Simulation summary

When a C atom (bonded to 3 H and N; one of 8 alike) of intact adsorbed Hf(NMe2)4 on bare 4H-SiC(11-20) (coverage 0.93 per nm²) is calculated with r2SCAN+rVV10 (remark: partly dissociated, with a bond stretched by over 18%), the minimum C–H bond length is 1.09 Å, the longest C–H bond length is 1.10 Å, the bond length d(C-N) is 1.47 Å and the z coordinate relative to the highest non-hydrogen atom of the slab without adsorbate is 2.7 Å. We ran DFT (r2SCAN) on an O atom (neighbours Ga at 1.92 Å (which has 6 O), In at 2.19 Å (5 O), In at 2.22 Å (6 O), In at 2.27 Å (6 O); 3.49 Å from the defect) at an O vacancy holding one H (charge +1; as H on metal; the missing O was bonded to 2 In and 2 Ga; nearest metals In at 1.9 Å, Ga at 2.0 Å, In at 2.1 Å, Ga at 2.9 Å and Ga at 3.6 Å) in amorphous indium gallium oxide with an atomic In:Ga ratio of 2:1 (remark: not checked against measurements; a learned potential made the glass; includes a lasting rearrangement of the glass; without the cell's charged background, about 0.2 eV higher per unit of positive charge; with the core hole its sign may differ) and found that its initial-state contribution to the O 1s binding energy shift from the average over O atoms in the defect-free film is -0.34 eV and its O 1s binding energy shift without final-state effects, relative to the same atom in the absence of the defect is -0.49 eV. When Si on O's site in rhombohedral YOF (R-3m) is calculated with hybrid DFT (HSE06) (remark: this charge state isn't settled), the Δr(Si) from the lattice site, q = +2 is 2.00 Å. We ran G0W0@ωB97X-D3(BJ)//ωB97X-D3(BJ) on gaseous OsCl4 (name: osmium tetrachloride) (remark: not checked against measurements; a ground state's spin is unsure) and found that its ionization energy of occupied level 1, counted from the highest, degenerate levels grouped is 10.3 eV, its ionization energy of occupied level 2, counted from the highest, degenerate levels grouped is 10.6 eV, its ionization energy of occupied level 3, counted from the highest, degenerate levels grouped is 11.2 eV, its ionization energy of occupied level 4, counted from the highest, degenerate levels grouped is 11.4 eV, its ionization energy of occupied level 5, counted from the highest, degenerate levels grouped is 11.6 eV and its ionization energy of occupied level 6, counted from the highest, degenerate levels grouped is 11.8 eV. We ran optB88-vdW//rev-vdW-DF2 on SiH3N(CH3)2(ads) → SiH2N(CH3)2(ads) + H(ads) on WSi2(112) (tetragonal, Si termination, F precoverage 14.5 nm⁻²) (1.24 nm² cell) (remark: the same calculation in rev-vdW-DF2 missed its lab check on clean surfaces' barriers; the layer has a lower arrangement that the search missed; the surface itself rearranges; the layer rearranges into a higher form than its reference, and a lower one may exist; may include a further rebuilding of the surface; it binds differently on the clean surface) and found that its E_TS(covered) − E_TS(clean), both relative to the gas phase is 1.09 eV. We ran DD-PBE0 on HSE06 geometries on a substitutional Hf impurity in diamond (C) (charge +1, spin 1/2, about Cs symmetry, nucleus: C with 4 C at 1.51 to 1.60 Å and 1 Hf at 2.27 Å, 1.53 Å from the atom with the most spin, mean of 2 alike) and found that its carbon-13 contact hyperfine coupling is -7.10 MHz, its dipolar part of the ¹³C hyperfine interaction, (A∥ − A_iso)/2 is 1.77 MHz and its integrated spin magnetization in the atom's Voronoi volume is 0.003 electrons. When adsorbed CH2CHCH2 on the (100) surface of iridium (1.19 nm² cell) is calculated with rev-vdW-DF2, the work function at an adsorbate density of 0.8 nm⁻² is 5.26 eV, the Bader net charge per adsorbed species (mean) at 0.8/nm² is -0.13 e, the work function at an adsorbate density of 1.7 nm⁻² is 4.87 eV, the Bader net charge per adsorbed species (mean) at 1.7/nm² is -0.18 e, the work function at an adsorbate density of 2.5 nm⁻² is 4.58 eV and the Bader net charge per adsorbed species (mean) at 2.5/nm² is -0.21 e. We ran harmonic transition-state theory on rev-vdW-DF2 on SiBr3* + CH3* formation from SiBr3CH3* on the (210) plane of TiSi with a terminating Si layer (unit cell edges b < c < a) (remark: this method missed its lab check on barriers; only an estimate, as no saddle converged) and found that its log10 k_fwd (s⁻¹) at 200 °C is 6.2, its log10 k_fwd (s⁻¹) at 300 °C is 7.4, its log10 k_fwd (s⁻¹) at 400 °C is 8.2, its log10(k_rev/s⁻¹) at 300 °C, per site at unit coverages is 0.5 and its log10 of the reactive sticking coefficient at 300 °C is -2.9. When the reactant complex of the gas-phase protolysis TaFI4 + HF → TaF2I3 + HI (singlet) is calculated with r2SCAN-D4//ωB97X-D3(BJ) (remark: not checked against measurements), the ΔH(298 K) relative to separated reactants is -25.1 kJ/mol. We ran PBEsol at r2SCAN's lattice on a B-for-Ga substitution neighboring a N vacancy defect in wurtzite GaN (charge +1, C3v symmetry) and found that its average distance between the defect B atom and 3 neighboring N atoms is 1.531 Å. When the gas-phase ion-pair formation e⁻ + ZnMe(iBu) → Zn(iBu)⁺ + CH3⁻ + e⁻ is calculated with CCSD(T)//ωB97X-D3(BJ) (remark: not checked against measurements), the thermochemical reaction threshold ΔE(0 K) is 9.84 eV. We ran r2SCAN+rVV10 on the etch step (*Ge)2(*GeF)GeF + H2O(g) + H2O(g) → (*Ge)2(*GeF)Ge(OH) + HF(g) + H2O(g) (H2O replacing F, with a second H2O as the proton's relay) on Ge(100)(2×1) with two F atoms per dimer (one on each Ge) (1.28 nm² cell) (remark: not checked against measurements) and found that its co-adsorption energy of the two reactant molecules (negative if bound) is -1.55 eV, its ΔE (separated reactants → separated products) is 0.16 eV, its adsorbed product complex energy with respect to the isolated reactants is -1.36 eV and its desorption energy E_des of both gas-phase products is 1.52 eV. We ran DFT (r2SCAN) on Ta on Hf's site in amorphous Hf41Si11N48 (mean over sites) (remark: not checked against measurements; a learned potential made the glass; the electronic state varies in some hops; sites were chosen for an easy hop of the host's atom) and found that its migration barrier into a neighboring Hf vacancy is 1.84 eV and its vacancy-mechanism activation energy referenced to Hf self-diffusion, ΔE_m − E_b with E_b positive for attraction is 0.20 eV. When the reaction H2* → 2 H* on Mo(321) precovered with 1.8 C6H6 per nm² (1.67 nm² cell) is calculated with r2SCAN+rVV10//rev-vdW-DF2 (remark: the same calculation in rev-vdW-DF2 missed its lab check on clean surfaces' barriers; the clean surface's cell may differ in width), the E_TS(covered) − E_TS(clean), both relative to the gas phase is 0.15 eV. When the etch step (*N)3Si(OH) + H2O(g) → (*N)2Si(OH)2 + *NH (H2O breaking the Si-N back bond) on Si3N4 (amorphous, surface NH2: 4.3 nm⁻², surface NH: 4.3 nm⁻²) (at the Si that starts bonded to O at 1.65, N at 1.74, N at 1.75 and N at 1.77 Å, whose 1.77 Å bond breaks, 1.16 nm² cell) is calculated with r2SCAN+rVV10 (remark: one patch of a glass that a learned potential made; one site of one small amorphous model; the surface is metastable, as it has a lower form), the net charge on the reacting Si atom at the transition state from Hirshfeld population analysis is 0.49 e, the net charge on the reacting O atom at the transition state from Hirshfeld population analysis is -0.29 e and the net charge on the reacting H atom at the transition state from Hirshfeld population analysis is 0.07 e. When a lone Fe adatom on stepped Au(111) at the B step (triangular microfacet) is calculated with transition-state theory on r2SCAN+rVV10 (remark: this method missed its lab check on barriers), the hop-over (roll-over) step-descent rate per path at 25 °C is 30000 s⁻¹, the hop-over (roll-over) step-descent rate per path at 100 °C is 1.2e+06 s⁻¹, the hop-over (roll-over) step-descent rate per path at 250 °C is 8.5e+07 s⁻¹ and the hop-over (roll-over) step-descent rate per path at 400 °C is 8.9e+08 s⁻¹. We ran DFT (r2SCAN) on a C-for-As substitution neighboring a Si-for-B substitution in zinc-blende BAs (charge 0, C3v symmetry, local vibrational mode: the 6th highest of 9, mostly of atoms other than the defect's C and Si, in a phonon gap) and found that its squared amplitude of the normalized mass-weighted eigenvector on a B atom 1.72 Å from the defect C, largest of 3 such values is 0.29, its 2nd largest fractional contribution to the mode kinetic energy among the 3 B neighbours 1.72 Å away from the C of the defect is 0.29 and its kinetic energy fraction of the mode localised on the 3rd largest contributor of the 3 B neighbours at 1.72 Å from the defect C is 0.29. We ran TASK on a Ge vacancy near the interface of SiO2 on Si0.75Ge0.25(110) strained to Si (2.6 Å into the Si0.75Ge0.25 from interface 2, at a site bonded to 4 Si) (remark: one site in one model; shallow levels aren't counted; includes a wider rearrangement of the stack; the defect moves or rebonds away from this site) and found that its q(E_F = E_VBM), Si0.75Ge0.25 is 0.00 e and its q(E_F = E_CBM), Si0.75Ge0.25 is -1 e. We ran r2SCAN ΔSCF on HSE06 geometries on an N atom (bonded to 3 Si at 1.67 to 1.79 Å; 3.3 Å from the defect's centre; 4.1 Å into the amorphous Si3N4 from the interface) at a Si dangling bond (backed by three N) with B in place of the Si (charge 0; 6.6 Å into the amorphous Si3N4 from the interface) in a stack of Si3N4 with an overlayer of SiO2 (remark: atoms' shifts narrowly missed their lab check; one small model of the interface) and found that its defect-induced shift in the N 1s binding energy of the same atom is -0.03 eV. We ran B3LYP-D4/C-PCM on the first intermediate in the aqueous cleavage of the Si-O bond of Si(OSiH3)2(CH3)-OSiH3 (a cluster model of a low-k organosilicate) by water (helped by F⁻) (3 further explicit waters, etchant at 1 mol/L, associative path; at this point: adduct) and found that its Si-O bond distance (bond to the leaving group) is 1.668 Å. We ran r2SCAN+rVV10 on (η⁵-C5H5)Co(CO)2 on bare Ti(0001) (coverage 0.84 per nm², intact) (remark: partly dissociated, with a bond stretched by over 18%; may include a change of the slab's magnetic state; the slab's magnetism is unchecked; the slab's magnetism is probably much exaggerated; some Bader basins are ill defined) and found that its sum of the net atomic Bader charges over the adsorbate is -5.48 e. We ran PBE0-D3(BJ)/SMD//B3LYP-D4 on the aqueous cleavage of the Si-Si bond of SiHF-Si on an edge of a ten-atom silicon cage capped with H, as on a (100) face (a cluster model of silicon), by HF with H3O⁺ (3 further explicit waters, etchant at 1 mol/L, its parts already together, associative path) (remark: this method missed its lab check; in ωB97M-V/SMD it lies below a neighboring minimum, so is no barrier from that side) and found that its activation free energy ΔG‡ from the isolated reactants to TS1 at 25 °C (H transfer with formation of the Si-F bond) is 52.2 kJ/mol. When the reaction in which H2SO5 oxidizes the Si-Si bond of the silicon model cluster Si(SiH3)(OH)2-SiH3 in water (3 further explicit waters, etchant at 1 mol/L, its parts already together, one-step oxidation) is calculated with ωB97M-V/C-PCM//B3LYP-D4 (remark: this method missed its lab check; the change with temperature is unreliable), the lg(k/s⁻¹) per bond from Eyring theory at 80 °C and c(preassociated etchant) = 1 mol/L is -3.1 and the lg(k/s⁻¹) per bond from Eyring theory at 130 °C and c(preassociated etchant) = 1 mol/L is -2.3. We ran DFT (r2SCAN) on a C-for-Al substitution neighboring a Zn-for-Al substitution in α-Al2O3 (R-3c, rhombohedral) (in its lowest form at each charge) (remark: the supercell may bias an open shell's anisotropy; not checked against measurements) and found that its lowest eigenvalue of the elastic dipole tensor in charge state +1, with the Fermi level at the VBM (positive for lattice expansion) is 2.8 eV, its intermediate principal value of the elastic dipole tensor (positive = expansive) for charge state +1, Fermi level at the VBM is 4.0 eV and its P_max(q = +1, E_F = E_VBM), largest eigenvalue of the elastic dipole tensor (positive = expansion) is 22.5 eV. We ran r2SCAN ΔSCF on r2SCAN+rVV10 geometries on a C atom (in C12H29HfN3; bonded to 2 H, N and C; one of 5 alike) of the adsorbed product of the step O-Hf(NEt2)3* + H → O-Hf(NEt2)2(NEtCHMe)* + H2 (earlier: Hf(NEt2)4 binds at O-H and loses NEt2 as HNEt2) on α-cristobalite SiO2(101) with 4.9 single silanols per nm² (coverage 0.61 per nm²) (remark: not checked against measurements; the product may have lower forms) and found that its core-level C 1s binding-energy shift (relative to C bonded to 2 H, N and C in gaseous Hf(NEt2)4, a mean over 8 such atoms) is 0.05 eV, its initial-state part of the C 1s shift (relative to C bonded to 2 H, N and C in gaseous Hf(NEt2)4, a mean over 8 such atoms) is 0.49 eV and its final-state (screening) part of the C 1s shift (relative to C bonded to 2 H, N and C in gaseous Hf(NEt2)4, a mean over 8 such atoms) is -0.44 eV. We ran HSE06 on r2SCAN geometries on an H atom (of a hydroxyl; nearest O at 0.983 and 1.73 Å; its O has Ga at 2.02 Å (which has 6 O), Zn at 2.11 Å (3 O), Zn at 2.12 Å (4 O)) at interstitial H (charge -1; as a hydroxyl; nearest metals Zn at 2.2 Å, Zn at 2.3 Å, Ga at 2.4 Å, Ga at 2.5 Å and Zn at 2.6 Å) in amorphous Ga-Zn oxide (Ga:Zn = 1:1) (remark: such values missed their lab check, which had only other elements; a learned potential made the glass; metals trap two of the electrons; includes a lasting rearrangement of the glass) and found that its ²H QCC (C_Q) is 0.232 MHz and its asymmetry η_Q of the quadrupole coupling tensor is 0.07. When an O atom (bonded to 2 Ga and 2 Zn; 2.84 Å from the defect) at an O vacancy holding one H (charge +1; as H on metal; the missing O was bonded to 1 In and 2 Ga; nearest metals Ga at 1.9 Å, In at 2.1 Å, Ga at 2.4 Å, Zn at 2.8 Å and In at 3.6 Å) in amorphous In-Ga-Zn-O (In:Ga:Zn = 1:2:1) is calculated with DFT (r2SCAN) (remark: such values missed their lab check; a learned potential made the glass), the ¹⁷O quadrupolar coupling constant C_Q is -1.39 MHz and the asymmetry η_Q of the quadrupole coupling tensor is 0.78. We ran r2SCAN+rVV10//rev-vdW-DF2 on the reaction Ni(CH2CHCH2)(Cp)* → Ni(CH2CHCH2)* + (Cp)* on Ni/Si-terminated NiSi(111) precovered with 4.3 I per nm² (1.16 nm² cell) (remark: the same calculation in rev-vdW-DF2 missed its lab check on clean surfaces' barriers; the layer rearranges into a higher form than its reference, and a lower one may exist; the clean surface was searched harder than the layer; DFT didn't follow the whole path; it binds differently on the clean surface; the clean surface's value is doubtful) and found that its E_TS(covered) − E_TS(clean), both relative to the gas phase is 1.52 eV. When a surface O atom (bonded to 3 Zn; 2.7 Å below the adsorbate-free surface's top heavy atom) beside intact adsorbed iPrOH on fluorinated wurtzite-phase ZnO(10-10) carrying 11.9 F/nm² (coverage 0.75 per nm²) is calculated with r2SCAN on r2SCAN+rVV10 geometries (remark: the surface is metastable, as it has a lower form; a bond of the surface opens), the ground-state q_Bader(O) is -1.24 e and the Q_Bader of O (final state, incl. core-hole charge) is -0.77 e. When the band of the C-H stretch of CH3 bonded to three Ru (one mode per cell) at the reacting site after the step AlMe2(OiPr) → AlMe(OiPr)* + Me* on bare Ru(0001) (1.0 nm² cell) is calculated with DFT (PBEsol) (remark: the product may have lower forms), the avg. bond length (stretching bonds) is 1.133 Å. When a short-circuited Pt(111)/wurtzite Al0.67Sc0.33N(0001)/Pt(111) capacitor (8 cation planes thick, ordered alloy with zigzag chains of the rarer cation, fcc Pt strained to fit the film, abrupt single-domain model, with W in place of the metal of the electrode's first plane at its top interface, at the top electrode) is calculated with PBEsol with a finer k-mesh on r2SCAN+rVV10 geometries (remark: the same calculation in r2SCAN+rVV10 missed its lab check; an electrode reconstructed; includes any change in the interface's bonding), the ΔΦ_B for electrons (P away from electrode − P toward electrode) is -0.76 eV. We ran r2SCAN+rVV10 on the etch step (*Si)(*SiF)SiF2 + F2(g) → (*Si)SiF3 + *SiF2 (F2 breaking the Si-Si chain bond; once the site has reacted with 1 F2) on Si(110), with one F on each top Si atom (1.25 nm² cell) (remark: a ligand bridges two atoms, which the equation doesn't show; the molecule's second half may instead land elsewhere or escape) and found that its out-of-plane dipole change per cell with the reaction products still adsorbed (relative to the surface before reaction, positive outwards) is -0.08 e Å.